Computed values

CdHgSe₂Sn₂ [Pccm, orthorhombic] ((1+1) SL) was studied in AM05, where its R at 589 nm equals 57.18 %, its imaginary refractive index (589 nm) equals 3.489, its n at 193 nm equals 0.916 and its imaginary refractive index (193 nm) equals 1.520.

Within DFT-PBEsol, BiLuO₂Y [Cmme, orthorhombic] ((2+2) SL) (remark: doubtful) is found to have a R at 589 nm of 11.65 %, a n at 589 nm of 2.006 and an imaginary refractive index (589 nm) of 0.212.

FeZnZr₂ [P4/mmm, tetragonal] was studied in DFT-PBEsol, where its R at 589 nm equals 54.56 %, its n at 589 nm equals 3.432, its imaginary refractive index (589 nm) equals 3.251, its n at 193 nm equals 1.197 and its imaginary refractive index (193 nm) equals 2.174.

ordered Sn₀.₅Si₀.₅O₂ [I4₁/a, tetragonal] was studied in HSE06+BSE, where its R at 589 nm equals 11.86 % and its n at 589 nm equals 2.050.

AgAuO₂ [P2/m, monoclinic] ((1+1) SL) was studied in rev-vdW-DF2, where its R at 589 nm equals 39.99 %, its n at 589 nm equals 2.604, its imaginary refractive index (589 nm) equals 2.090, its n at 193 nm equals 1.628 and its imaginary refractive index (193 nm) equals 1.345.

Within MN12-L, HgCu2SbSe2S2 [Fmm2] (1 + 1 superlattice) is found to have a R at 589 nm of 33.60 %, a n at 589 nm of 3.165, an imaginary refractive index (589 nm) of 1.312, a n at 193 nm of 1.832 and an imaginary refractive index (193 nm) of 1.780.

AlGaNb₂Zr₂ [P4/nmm, tetragonal] ((2+2) SL) was studied in DFT-PBEsol, where its R at 589 nm equals 49.43 %, its n at 589 nm equals 3.289, its imaginary refractive index (589 nm) equals 2.761, its n at 193 nm equals 1.549 and its imaginary refractive index (193 nm) equals 2.083.

NbPdTa [P4/nbm, tetragonal] ((2+2) SL) was studied in DFT-PBEsol, where its R at 589 nm equals 61.92 %, its n at 589 nm equals 3.190, its imaginary refractive index (589 nm) equals 3.994, its n at 193 nm equals 1.397 and its imaginary refractive index (193 nm) equals 2.171.

Within DFT-PBEsol, PdTaV [P2₁/m, monoclinic] ((2+2) SL) is found to have a R at 589 nm of 60.93 %, a n at 589 nm of 3.552, an imaginary refractive index (589 nm) of 3.955, a n at 193 nm of 1.240 and an imaginary refractive index (193 nm) of 2.495.

cadmium tin nitride (CdSnN₂) [I-42d, tetragonal] was studied in DFT-r2SCAN, where its R at 589 nm equals 20.71 %, its n at 589 nm equals 2.531, its imaginary refractive index (589 nm) equals 0.548, its n at 193 nm equals 2.066 and its imaginary refractive index (193 nm) equals 1.056.

Within TPSS, Ir2Ni4Al2C [P4/mmm] is found to have a R at 589 nm of 57.87 %, a n at 589 nm of 2.711, an imaginary refractive index (589 nm) of 3.459, a n at 193 nm of 2.209 and an imaginary refractive index (193 nm) of 1.831.

Within DFT-r2SCAN, Co₈Cu₂NbTa [P-4m2, tetragonal] ((1+1) SL) is found to have a R at 589 nm of 58.94 %, a n at 589 nm of 3.277 and a n at 193 nm of 0.988.